HSE predicts that Al4SnNi7 in P-3m1 has a formation energy of -0.4 eV atom⁻¹. r²SCAN predicts that Ta2FeIr2NiZn2 in P-4m2 (remark: doubtful: it relaxed to a cell whose proportions differ from the given one's by over 8%) has a formation energy of -0.4 eV atom⁻¹. GAM gives V3Mg2O8 in C2/m (remark: doubtful: it includes the strain energy of another functional's geometry) a formation energy of -2.0 eV atom⁻¹. r²SCAN gives MoAg2Br6 in R-3 (remark: doubtful: it includes the strain energy of another functional's geometry) a formation energy of -0.7 eV atom⁻¹. DFT-LDA predicts that Sn3SSe3Te2 in P3m1 (P3m1 order with 0% unlike pairs) (remark: doubtful: it includes the strain energy of another functional's geometry) has a formation energy of -0.2 eV atom⁻¹. r²SCAN gives Ti2MoAl in P4/mmm a formation energy of -0.4 eV atom⁻¹. r²SCAN gives ThNaKCl6 in Cm (remark: doubtful: it includes the strain energy of another functional's geometry) a formation energy of -2.3 eV atom⁻¹. vdW-DF-cx predicts that Ta2NiAs in P21/m (remark: doubtful: it includes the strain energy of another functional's geometry) has a formation energy of -0.4 eV atom⁻¹. MACE-MPA-0 (machine-learned potential) predicts that AuCo2InSn4 in P-3m1 has a formation energy of -0.1 eV atom⁻¹. HSE predicts that Cu2Au3 in R-3m (remark: doubtful: it includes the strain energy of another functional's geometry) has a formation energy of 0.0 eV atom⁻¹. DFT-LDA gives Pt5Co in P4/mmm (remark: doubtful: it includes the strain energy of another functional's geometry) a formation energy of 0.0 eV atom⁻¹. r2SCAN+D3(BJ) gives LiSc2BiO6 in R3 (R3 order with 12% unlike pairs) a formation energy of -2.5 eV atom⁻¹. AM05 predicts that Zr6CSb in R-3 has a formation energy of -0.4 eV atom⁻¹. SOGGA gives W3Ta2Nb3 in Immm a formation energy of 0.0 eV atom⁻¹. GGA-PBEsol gives Cu2CoMnTe4 in P-42m a formation energy of -0.1 eV atom⁻¹. AM05 gives Cu2Co2Ti3 in I4/mmm (remark: doubtful: it includes the strain energy of another functional's geometry) a formation energy of -0.1 eV atom⁻¹.